Simulation summary

* In2NiY (space group Cmcm, No. 63), r2SCAN structure, axes a < c < b: r²SCAN with spin–orbit coupling + Boltzmann transport with a constant mean free path (remark: not checked against measurements) three-axis average of the transverse orbital MR at a field-mean free path product of 100 T nm 1.7 %, three-axis average of the transverse orbital MR at a field-mean free path product of 1000 T nm 35 %, longitudinal Lorentz-force magnetoresistance Δρ/ρ0 (three-axis mean, B × mean free path = 100 T nm) 0.37 %, longitudinal Lorentz-force magnetoresistance Δρ/ρ0 (three-axis mean, B × mean free path = 1000 T nm) 8.1 %
* gas-phase dissociative ionization e⁻ + BEt2Cl → BEt2 + Cl⁺ + 2 e⁻: CCSD(T)//ωB97X-D3(BJ) (remark: not checked against measurements) thermochemical threshold at 0 K 18.25 eV
* amorphous InGaZnO4 of low density (4.75 g/cm³), O atom (bonded to 2 In and 1 Ga at 1.86 to 2.21 Å), defect-free, quenched sample 8: LAK on r²SCAN geometries (remark: such values missed their lab check; a learned potential made the glass) ¹⁷O C_Q 4.67 MHz
* formation of [IrH(CH3O)(acac)(CO)2] by gas-phase oxidative addition of CH3OH to [Ir(acac)(CO)2], acac: acetylacetonate: ωB97X-D3(BJ) net atomic charge of Ir in the product from Hirshfeld population analysis 0.29 e
* the aqueous cleavage of the Si-O bond of Si(OSiH3)F2-OSiH3 (a cluster model of SiO2) by water, 3 further explicit waters, in pure water, associative path: ωB97M-V/SMD//B3LYP-D4 (remark: this method missed its lab check; the change with temperature is unreliable) maximum Gibbs energy rise from the reactants or any minimum to a later transition state at 80 °C 53.5 kJ/mol, decadic logarithm of the Eyring–Polanyi rate per bond in s⁻¹ at 80 °C in neat water 5.0, maximum Gibbs energy rise from the reactants or any minimum to a later transition state at 160 °C 69.2 kJ/mol, decadic logarithm of the Eyring–Polanyi rate per bond in s⁻¹ at 160 °C in neat water 4.6
* the reaction CHCHC* → CCHC* + H* on Si/Ti-terminated C54-TiSi2(131) (axes a < b < c): harmonic transition-state theory on rev-vdW-DF2 (remark: this method missed its lab check on barriers) log10 of the rate constant of the forward reaction in s⁻¹ at 200 °C 4.6, log10 of the rate constant of the forward reaction in s⁻¹ at 300 °C 6.1, log10 of the rate constant of the forward reaction in s⁻¹ at 400 °C 7.2, common logarithm of the rate constant of the back reaction in s⁻¹ per site, at 300 °C and unit coverages 7.6
* the reaction Ta(cyclo[CCHCHCHCH])(CO)4* → Ta(CO)4* + cyclo[CCHCHCHCH]* on Si-terminated TaSi2(10-12): rev-vdW-DF2 (remark: this method puts whole depositions too far uphill; the surface itself rearranges) reaction energy for separately adsorbed reactants and products -0.34 eV
* gaseous GeCl3(Me-amd)⁻, doublet, anion of: trichloro(N,N'-dimethylacetamidinato)germane: ωB97X-D3(BJ) minimum Cl-Ge-N angle 85 degrees, largest chlorine–germanium–nitrogen bond angle 157 degrees, N-Ge-N bond angle 62 degrees
* beta-gallia, interstitial Cu (Cu_i) diffusion, path: the lowest for long-range travel along one line, charge +1: HSE06 (remark: not checked against measurements) Em 0.16 eV, volume of migration, defined as +∂Em/∂p -0.4 Å³, rate of change of the diffusion barrier with equibiaxial tensile strain in the (001) plane 6 meV/%, strain sensitivity of the diffusion (migration) barrier, ∂Em/∂ε, uniaxial stress along [100], tension positive -3 meV/%
* clean α-MoO3(010) surface, ligand transfer O* + BF3 → O-BF2* + F*, which hands F to a top Mo atom (originally bonded to 6 O), 1.29 nm² cell: r²SCAN+rVV10 (remark: not checked against measurements; the slab may be too thin) adsorption energy E_ads prior to reaction, with negative values for exothermic adsorption -0.30 eV
* O vacancy with one H inside, in amorphous GaZnO (cation ratio Ga:Zn = 2:1): DD-PBE0 (remark: a learned potential made the glass; not checked against measurements) site-to-site standard deviation of the H incorporation energy into the vacancy from H2 gas, per H, q = 0 (empty) and q = +1 (filled), EF at the CBM 0.38 eV, site-to-site standard deviation of the H incorporation energy into the vacancy from H2 gas, per H, q = +2 (empty) and q = +1 (filled), EF at the CBM 0.50 eV
* the gas-phase dissociative ionization e⁻ + ReBr2 → ReBr + Br⁺ + 2 e⁻: r²SCAN-D4//ωB97X-D3(BJ) (remark: not checked against measurements; a ground state's spin is unsure) thermochemical threshold at 0 K 15.97 eV
* neutral Ni atom interacting with a neutral Ba atom in vacuum, lowest electronic state found, positive if the Ba end is positive: scalar-relativistic r²SCAN μ at 1.3 Å separation 5.31 D, μ at 1.4 Å separation 5.39 D, μ at 1.5 Å separation 5.39 D, μ at 1.6 Å separation 5.37 D, μ at 1.8 Å separation 5.41 D, μ at 2 Å separation 5.60 D
* gaseous Pd(allyl)2, name: bis(allyl)palladium: ωB97M-V//ωB97X-D3(BJ) ΔE_relax (cation, neutral geometry → cation geometry) -0.32 eV
* Al(CH3)2ClF + TiF3 → Ti(CH3)F3 + Al(CH3)ClF reaction with all species adsorbed on Al-terminated Al3Ti(110): harmonic transition-state theory on optB88-vdW//rev-vdW-DF2 (remark: the same calculation in rev-vdW-DF2 missed its lab check on barriers) common logarithm of the rate constant of the back reaction in s⁻¹ per site, at 300 °C and unit coverages -1.8
* gas-phase reaction Ni(tmeda)Cl2 → NiCl2 + tmeda, tmeda: tetramethylethylenediamine: r²SCAN-D4//PBE0-D3(BJ) (remark: not checked against measurements) heat of reaction, ΔH, at 298 K 223.9 kJ/mol
* Nb at the (10-12)[1-210] symmetric tilt grain boundary of hcp Ru, one solute atom per 0.69 nm²: RPBE (remark: the same calculation in r2SCAN missed its lab check) E_seg,min (from a bulk Ru substitutional site, negative if bound) -0.53 eV
* molybdenite (molybdenum(IV) sulfide) (space group P63/mmc, No. 194), interstitial H atom adjacent to a F-on-S substitution (H_i–F_S), 2H polytype, at the measured lattice, charge 0, Cs symmetry: PBEsol H-Mo bond distance at the defect site 1.661 Å, F-H bond distance at the defect site 1.718 Å
* RbGa7 (space group R-3m), r2SCAN structure: r2SCAN product of bulk resistivity and electron mean free path for current along a, with constant mean free path 35.5 ×10⁻¹⁶ Ω m², product of bulk resistivity and electron mean free path for current along c, with constant mean free path 237 ×10⁻¹⁶ Ω m², ρ0λ from the directionally averaged conductivity in the constant-mean-free-path approximation 49.5 ×10⁻¹⁶ Ω m²
* aqueous reaction between the HF2⁻ anion and SiF3-CH2SiH3 (a cluster analogue of SiC or SiCO) that breaks the Si–C linkage, 3 further explicit waters, etchant at 1 mol/L, associative path: LC-ωPBE-D3(BJ)/SMD//B3LYP-D4 (remark: this method missed its lab check) free energy of the product complex with respect to the isolated reactants at 25 °C -81.5 kJ/mol
* gas-phase dissociative ionization e⁻ + NiCpF → NiCp⁺ + F + 2 e⁻: ωB97M-V//ωB97X-D3(BJ) (remark: not checked against measurements) thermochemical threshold at 0 K 12.04 eV
* single substitutional O impurity in the surface plane of Pd(100), O relaxes off the site: RPBE on rescaled rev-vdW-DF2 geometries (remark: the same calculation in rev-vdW-DF2 missed its lab check on pure metals) O-for-Pd substitutional energy with μ(O) = E(H2O, gas) − E(H2, gas) and μ(Pd) = E(solid Pd) per atom 1.73 eV, seg. energy (ref. like site at depth 3.9 Å, negative favors this site) -1.77 eV
* polar orthorhombic (Pca21) Hf0.5Zr0.5O2 with Sb on 12.5% of the cation sites and compensating vacancies on 3.12% of the O sites, stress-free, one quasi-random Hf14Zr14Sb4O62 cell, uniform polarization reversal through the tetragonal structure: LDA (remark: not checked against measurements) ferroelectric switching barrier 43.1 meV per formula unit, ΔE(reversed − initial), same dopant site occupancy 26.9 meV per formula unit, Ps = ΔP/2 along the c axis 40.7 μC cm⁻²
* beta-Si3N4 (space group P63/m), Ge on Si's site next to interstitial H, charge 0, spin 1/2, about Cs symmetry, nucleus: Si with 4 N at 1.71 to 1.74 Å, 2.91 Å from the atom with the most spin, mean of 2 alike: PBEsol on HSE06 geometries (remark: this charge is never the stable one; the isotropic part lacks core polarization) ²⁹Si Fermi contact term 4.25 MHz, axial component b of the ²⁹Si hyperfine tensor (A∥ = a + 2b) -0.48 MHz